DFT results

When ordered In0.5Ga0.5P0.75As0.25 (#160) is calculated with r²SCAN, the a-axis length is 4.046 Å and the unit-cell edge length c is 39.92 Å. We ran GGA-PBEsol on Ni3CoFe3 (#44) and found that its N(E) within ~0.2 eV of EF is 1.022 states/eV per atom, its DOS spin polarization near EF is -57.85 % and its maximum spin magnetic moment on a single atom is 2.540 μ_B. We ran r²SCAN on ordered Ba2GeSe2Te1.5S0.5 (#6) and found that its mass per unit volume is 5.026 g/cm³, its mean nearest-neighbour (NN) spacing is 2.651 Å, its a-axis length is 7.308 Å, its b-axis length is 7.251 Å, its unit-cell edge length c is 9.345 Å and its β (conventional cell) is 108.0 deg. We ran GGA-PBEsol on a neutral aluminum vacancy defect (Vac_Al) in AlIn2PAs2 (#8) (supercell of 30 atoms) and found that its calculated widest DOS gap near the Fermi level EF is 0.526 eV and its calculated ε(lowest unoccupied) − ε(highest occupied) is 0.000 eV. We ran GGA-PBE on a (11-20) slab of ordered Mg0.5Zn0.5O (#156) (8.2 Å thick layer) and found that its E_vac − E_CBM is 3.2 eV. We ran WC on Ge5C3 (#215) (remark: doubtful: it includes the strain energy of another functional's geometry) and found that its E_form is 0.6 eV per atom. When a neutral Si-on-Ge antisite in SnGeSi4 (P-1) (36-atom cell) is calculated with GGA-PBEsol, the average outward displacement of the defect's nearest neighbors is -0.034 Å and the maximum displacement of a host atom from its unrelaxed position is 0.037 Å. When Ga2Al2SiO8 (C2/m) is calculated with HSE06@PBE, the calculated widest DOS gap near the Fermi level EF is 5.329 eV and the calculated ε(lowest unoccupied) − ε(highest occupied) is 5.329 eV. When a 2D sheet of WS2 is calculated with LDA, the VBM depth below vacuum is 5.9 eV. When a (110) slab of alpha-SnS (3.8 Å thick layer) is calculated with PBE0@PBE, the VBM depth below vacuum is 6.0 eV. As measured, SnS (Pnma) has an ionisation energy of 4.71 eV (single crystal, 300 K, XPS). When a (001) slab of tetragonal scheelite VBiO4 (5.8 Å thick layer) is calculated with PBE+U, the E_surf is 0.4 J m-2. We ran MACE-MPA-0 (machine-learned potential) on a selenium atom occupying a phosphorus lattice site (Se_P) in AlGaNP (#25) (1-in-8 replacement) and found that its ΔE_sub is -0.2 eV. When a film with its surfaces parallel to the (101) planes of NiRuSi4 (~13 Å thick ({111} of the parent cubic lattice), outermost Si replaced by Ge) is calculated with GGA-PBEsol, the mean nearest-neighbour (NN) spacing is 2.314 Å, the thickness d from the bottommost to the topmost atom is 11.13 Å and the nearest-neighbour separation between a substitutional atom and the host film is 2.322 Å. When a 2D sheet of Ga6TeSe5 (#8) (1-layer-thick film) is calculated with SevenNet-l3i5+D3(BJ) (machine-learned potential), the cleaving energy is 0.3 J m-2. We ran MACE-MPA-0 (machine-learned potential) on ilmenite SnCdO3 (#148) and found that its average volume per atom is 14 Å^3/atom. We ran LDA on a 2D sheet of CdI2-type SnSe2 (3 ML) and found that its E_vac − E_CBM is 5.5 eV. As measured, SnSe2 (P-3m1) has an electron affinity of 5.18 eV (n-type). We ran GGA-PBEsol on a (100) slab of ordered PbS0.4Se0.4Te0.2 (#107) (4.3 Å thick layer) and found that its mean nearest-neighbour (NN) spacing is 2.801 Å, its slab thickness between the outermost nuclei is 3.385 Å and its smallest interatomic separation is 2.714 Å. We ran GGA-PBE on CaHF (#216) and found that its calculated Eg is 4.7 eV. We ran r²SCAN on Al6NiRh3RuIr (#69) and found that its average volume per atom is 13 Å^3/atom. When neutral hydrogen in an interstitial position (H_i) in Ga2Au (#225) (24-site supercell, μ_Ga at the Ga-rich limit) is calculated with LDA (remark: doubtful: it includes the strain energy of another functional's geometry), the defect formation energy is 0.6 eV. We ran GGA-PBEsol on a neutral indium vacancy defect (Vac_In) in LiInO (#123) (supercell of 24 atoms) and found that its average outward displacement of the defect's nearest neighbors is 0.266 Å and its maximum displacement of a host atom from its unrelaxed position is 0.468 Å. When the (010) surface of Ag3O4 (P21/c) (9.2 Å film) is calculated with PBE+D3(BJ), the work function is 6.1 eV. We ran PET-OMat-S (machine-learned potential) on a neutral manganese interstitial (Mn_i) in MnLaSi2 (#63) (pure-element reservoirs, 32-atom supercell) and found that its defect formation energy is 1.7 eV. We ran MACE-MPA-0 (machine-learned potential) on a sheet of HfVSe4 (C2/m) (1 layer) (remark: doubtful: it includes the strain energy of another functional's geometry) and found that its E_form is -1.0 eV per atom. When the (11-20) surface of InGaSb2 (P3m1) (11.1 Å film) is calculated with GGA-PBE, the calculated Eg^dir is 0.824 eV. Experimentally, bulk Ga0.5In0.5Sb (alloy, F-43m) has a band gap of 0.43 eV. When MoTiN (#119) is calculated with PET-MAD-S 1.6 (machine-learned potential), the lowest optical phonon frequency at Γ (imaginary shown as negative) is 197.4 1/cm. When a 2D sheet of ordered W0.5Mo0.5SSe (#8) (2 ML) is calculated with vdW-DF (remark: doubtful), the average electron effective mass is 0.84 m₀. When a (100) slab of polar orthorhombic HfO2 (#29) (7.8 Å thick layer) is calculated with GGA-PBE, the E_vac − E_CBM is 3.2 eV. Experimentally, HfO2 (phase not stated) has an electron affinity of 2.7 eV. We ran MS2 on a (100) slab of WGeSi (#107) (8.1 Å thick layer) and found that its N(E) within ~0.2 eV of EF is 0.533 states/eV per atom. When BiPd3SbSe2 (#12) is calculated with RPBE, the E_form is -0.4 eV per atom. When ordered Sc0.8Al0.2N (#12) is calculated with GGA-PBEsol, the a-axis length is 10.29 Å, the b-axis length is 3.107 Å, the unit-cell edge length c is 7.608 Å, the mass per unit volume is 4.328 g/cm³, the mean nearest-neighbour (NN) spacing is 2.169 Å and the β (conventional cell) is 119.2 deg. We ran GGA-PBE on the (110) surface of 3C-SiC (F-43m) (13.9 Å film, hydrogen-capped) and found that its VBM depth below vacuum is 5.1 eV.